| crystal | space group | method | result |
|---|---|---|---|
| Sr2PbF8 | Cm | DFT (r2SCAN) | nearest neighbours (Pb–F) 2.07 Å; nearest neighbours (Sr–F) 2.49 Å |
| Sr5La6Nb4O24 | C2/c | DFT (r2SCAN) | nearest neighbours (Nb–O) 1.95 Å; nearest neighbours (La–O) 2.28 Å; nearest neighbours (Sr–O) 2.49 Å |
| MgTi4Co5 | P4/mmm | DFT (r2SCAN) | nearest neighbours (Ti–Co) 2.47 Å; nearest neighbours (Mg–Co) 2.73 Å |
| K3CdPu2O9 | P-3m1 | DFT (r2SCAN) | nearest neighbours (Pu–O) 1.96 Å; nearest neighbours (Cd–O) 2.27 Å; nearest neighbours (K–O) 2.96 Å |
| Zr5Ru4Rh | P4/mmm | DFT (r2SCAN) | nearest neighbours (Zr–Ru) 2.81 Å; nearest neighbours (Zr–Rh) 2.83 Å |
| ordered Mg7Ga0.5Al0.5 | P-6m2 | DFT (r2SCAN) | nearest neighbours (Mg–Mg) 3.08 Å; nearest neighbours (Mg–Ga) 3.10 Å; nearest neighbours (Mg–Al) 3.11 Å |
| Ca2Fe3O8 | P-1 | r2SCAN+U | nearest neighbours (Fe–O) 1.80 Å; nearest neighbours (Ca–O) 2.28 Å |
| Y5Sn2Bi2 | Cmce | r2SCAN+rVV10 | nearest neighbours (Y–Sn) 3.08 Å; nearest neighbours (Y–Bi) 3.16 Å |
| RbTl2UI8 | P-1 | r2SCAN+U | nearest neighbours (U–I) 2.91 Å; nearest neighbours (Tl–I) 3.20 Å; nearest neighbours (Rb–I) 3.70 Å |
| Ir2NiSi | I4/mcm | DFT (r2SCAN) | nearest neighbours (Ir–Si) 2.35 Å; nearest neighbours (Ni–Si) 2.61 Å |
| TlSbP2Se6 | P21 | r2SCAN+rVV10 | nearest neighbours (P–Se) 2.13 Å; nearest neighbours (Sb–Se) 2.68 Å; nearest neighbours (Tl–Se) 3.30 Å |
| NiPSe | P2_13 | DFT (r2SCAN) | nearest neighbours (Ni–P) 2.31 Å; nearest neighbours (P–Se) 2.31 Å |